DFT results

monoclinic CoGe, +2.4% (001) biaxial strain by LDA -> DOS near EF (about ±0.2 eV) 0.613 states/eV per atom
orthorhombic HfSi₂CGe₂ (Imm2) by GGA-PBEsol -> cell volume per atom 18.3 Å³ per atom